First-principles data

| crystal | symmetry | theory | result | measured |
|---|---|---|---|---|
| SrCu2GeS4 | Pmn21 | HSE06 | calculated energy gap 2.42 eV | SrCu2GeS4 (trigonal): band gap = 2.8 eV |
| Ag₃Ru₂La₄ | No. 15 | r2SCAN | shortest La–Ru distance 2.41 angstrom; shortest Ru–Ag distance 2.73 angstrom; shortest Ag–Ag distance 2.80 angstrom | - |
| ZrPtAgIn | F-43m | r2SCAN | g(EF) 0.33 per eV per atom | - |
| Hf2CoAl8 | P4/mmm | r2SCAN | avg. Bader charge (Hf) 0.80 e; avg. Bader charge (Co) -4.13 e; avg. Bader charge (Al) 0.32 e | - |
| PbRbPS₄ | No. 62 | r²SCAN+rVV10 | shear modulus 6.5 GPa; elastic modulus (E) 17.6 GPa; Poisson's ratio σ 0.36; mass per unit volume 4.06 g cm⁻³; K 20.7 GPa; universal anisotropy 5.1 | PbRbPS4 (phase not stated): density = 4.053 g/cm³ (153 K, X-ray density, below the 182-184 K transition) |
| Zn₉CaSr₂ | No. 166 | r2SCAN | interband contribution to ε2 at 3 eV 7.6; interband contribution to ε2 at 5 eV 4.7 | - |
| AgBa₄I₂Br | No. 10 | r²SCAN+rVV10 | avg. Bader charge (Ag) -1.83 e; avg. Bader charge (Ba) 1.19 e; avg. Bader charge (I) -0.98 e; avg. Bader charge (Br) -0.99 e | - |
| Cu2RhCl6 | P-1 | HSE06 | calculated single-spin-channel band gap 3.21 eV | - |
| Ca3AuGa3 | C2/m | r2SCAN | mean Bader basin volume V_Bader of Ca 15.4 Å^3; mean Bader basin volume V_Bader of Au 30.8 Å^3; mean Bader basin volume V_Bader of Ga 30.6 Å^3 | - |
| AuZr₂Mg | No. 99 | r2SCAN | shear modulus 43.2 GPa; elastic modulus (E) 111 GPa; Poisson's ratio σ 0.28; mass per unit volume 7.94 g cm⁻³; K 84.0 GPa; universal anisotropy 0.96 | - |
| NiPd14Cu | Amm2 | r2SCAN | avg. Bader charge (Ni) 0.42 e; avg. Bader charge (Pd) -0.05 e; avg. Bader charge (Cu) 0.28 e | - |
| BiGaIn₅ | No. 123 | r2SCAN | EFG tensor eigenvalue Vzz for Ga 0.10 ×10²¹ V/m²; EFG asymmetry (Ga) 0.00; Ga quadrupolar coupling constant CQ (absolute value) 0.401 MHz; highest ν_NQR(Ga) 0.201 MHz; EFG tensor eigenvalue Vzz for Bi 1.52 ×10²¹ V/m²; EFG asymmetry (Bi) 0.00 | - |
| BiCa₂ | No. 129 | r²SCAN+rVV10 | calculated energy gap 0.00 eV | - |
| LuRbP₂O₇ | No. 14 | r²SCAN shifted to the HSE06 gap | refractive index for 589 nm light polarised at an angle of 16° to the a-axis 1.58; refractive index along the b axis at 589 nm 1.59; index of refraction at 589 nm for light polarized 31° from the c-axis 1.60 | - |
| SnGa₄Sb₂Te | No. 121 | r²SCAN+rVV10 | enthalpy of formation -0.19 eV atom⁻¹ | - |
| Bi₂PdRuZr₂ | No. 122 | HSE06 | calculated Eg (direct) 1.28 eV; calculated Eg^SOC 0.91 eV; calculated spin-orbit-corrected direct band-gap energy 1.18 eV | - |